Calculated properties

1. Sn impurity in a Σ3 [1$\bar{1}$0](112) symmetric tilt boundary of FCC Ir, 1.38 solute atoms per nm²: r²SCAN (remark: this method missed its lab check) minimum segregation energy over all sites, relative to the most stable bulk Ir site (negative if bound) -0.59 eV